PBE predicts that IGZO (InGaZnO4) in R3m, #160 (+1.6% axial strain in the [11-20] direction) has an average lateral strain of -0.549 %. PBE predicts that Mo1 W7 in P-4m2, #115 (-1.6% axial strain in the [001] direction) has an average lateral strain of 0.335 %. PBE+D3(BJ) gives Bi1 Sb5 Te6 in P3m1, #156 (+1% axial strain in the [11-20] direction) an average lateral strain of -0.339 %. PBE predicts that Cu1 Pt3 in Pmmm, #47 (+1.2% axial strain in the [001] direction) (remark: doubtful) has an average lateral strain of -0.460 %. r²SCAN predicts that siderite (ferrous carbonate) (+3% axial strain in the [1-100] direction) has an average lateral strain of -0.762 %. PBE+D3(BJ) predicts that WS2 in P63/mmc (+1.5% uniaxial strain along [1-100]) has an average lateral strain of -0.246 %. PBE predicts that Co4 Mn1 Ni3 in P-4m2, #115 (+1% axial strain in the [001] direction) has an average lateral strain of -0.350 %. PBEsol predicts that Bi2 Co1 In2 Ni1 in R3m, #160 (+1.5% axial strain in the [0001] direction) has an average lateral strain of -0.576 %. PBEsol predicts that Cu8 O3 S1 in P-42m, #111 (-2% axial strain in the [110] direction) has an average lateral strain of 0.986 %. PBEsol gives Ca1 O6 Pb1 Ti2 in P4mm, #99 (-2.4% axial strain in the [110] direction) an average lateral strain of 1.814 %. PBE gives MgCdS2 in R-3m (-1.6% uniaxial strain along [11-20]) an average lateral strain of 0.425 %. r²SCAN gives Co1 Mn1 in P-6m2, #187 (+1.5% axial strain in the [0001] direction) an average lateral strain of -0.322 %. r²SCAN gives Zr2AlC MAX phase in P63/mmc, #194 (-1% axial strain in the [0001] direction) an average lateral strain of 0.199 %. r²SCAN gives Pb2SnGe in P-4m2 (-2% uniaxial strain along [110]) an average lateral strain of 0.772 %. PBE gives Mg1 O2 Zn1 in P4/mmm, #123 (-1.6% axial strain in the [110] direction) an average lateral strain of 0.543 %. r²SCAN gives Ba2 Nb1 O6 Sc1 in P4/mmm, #123 (+1% axial strain in the [110] direction) an average lateral strain of -0.241 %. r²SCAN predicts that IrO2 in P42/mnm (-3% uniaxial strain along [110]) has an average lateral strain of 0.520 %. PBEsol gives Bi2 O6 Sr1 in P-31m, #162 (-1.5% axial strain in the [0001] direction) an average lateral strain of 0.279 %. PBE+D3(BJ) predicts that In1 Sb1 Se1 Te2 in R3m, #160 (-1.5% axial strain in the [1-100] direction) has an average lateral strain of 0.538 %. PBE predicts that Al1 Fe1 Ni2 in P4/mmm, #123 (+3% axial strain in the [001] direction) has an average lateral strain of -1.268 %. PBEsol predicts that Cd1 Mg1 S4 Zn2 in P3m1, #156 (+1.5% axial strain in the [0001] direction) has an average lateral strain of -0.438 %. PBEsol predicts that tetragonal perovskite barium titanium oxide (-1% axial strain in the [001] direction) has an average lateral strain of 0.231 %. PBEsol predicts that rutile-type silicon dioxide (+1.5% axial strain in the [110] direction) has an average lateral strain of -0.139 %. PBE+D3(BJ) gives Mo2S3Se in P3m1 (-0.5% uniaxial strain along [11-20]) an average lateral strain of 0.090 %. PBEsol gives Hg2SeTe in P3m1 (-1.2% uniaxial strain along [11-20]) an average lateral strain of 0.436 %. PBEsol gives wurtzite aluminum nitride in P63mc, #186 (+2.4% axial strain in the [11-20] direction) an average lateral strain of -0.640 %. PBEsol gives Al1 Cu2 In1 O4 in C2/m, #12 (-1% axial strain in the [100] direction) (remark: doubtful) an average lateral strain of 0.326 %. PBEsol gives TiVO4 in P-421m (+1.5% uniaxial strain along [110]) an average lateral strain of -0.174 %. PBEsol predicts that α-Si3N4 in P31c (-3% uniaxial strain along [1-100]) has an average lateral strain of 0.786 %. r²SCAN predicts that LaIrGe in I41md (+0.8% uniaxial strain along [001]) has an average lateral strain of -0.355 %. PBE gives Mn2AuZn in P4/mmm (-0.75% uniaxial strain along [001]) an average lateral strain of 0.338 %. r²SCAN predicts that Fe2 O9 Se3 in P63/m, #176 (+1.5% axial strain in the [0001] direction) (remark: not the ground state) has an average lateral strain of -0.318 %.